r²SCAN+rVV10 predicts that La4N2S3 in C2/m has an elastic constant (C46) of -11.6 GPa.
r²SCAN predicts that Zr4AlC2 in Cmcm has an interband ε2 (0.5 eV) of 35, an interband ε2 (0.75 eV) of 31, an interband ε2 (1 eV) of 21, an interband ε2 (1.25 eV) of 18, an interband ε2 (1.5 eV) of 16 and an interband ε2 (2 eV) of 13.
r²SCAN predicts that LaNi4Sn6 in Fmm2 has a mean Bader basin volume (La) of 22.4 Å³, a mean Bader basin volume (Ni) of 14.1 Å³ and a mean Bader basin volume (Sn) of 23.3 Å³.
r²SCAN gives W2MnB2 in Immm an interband ε2 (3 eV) of 16 and an interband ε2 (5 eV) of 13.
r²SCAN+U predicts that K3CrBrF6 in Pbam has a nearest neighbours (Cr–F) of 1.82 Å, a nearest neighbours (K–F) of 2.82 Å and a nearest neighbours (K–Br) of 3.03 Å.
r²SCAN+rVV10 gives HfBi2 in Pnnm a formation energy of -0.20 eV per atom.
r²SCAN gives Ti2Co in Fd-3m a states at the Fermi level per eV per atom of its element (Ti 3d) of 0.94 and a states at the Fermi level per eV per atom of its element (Co 3d) of 0.41.
r²SCAN gives Sc4Ir3Pd in P4/mmm a permittivity at 633 nm (ε1) of -7.7 and a permittivity at 633 nm (ε2) of 12.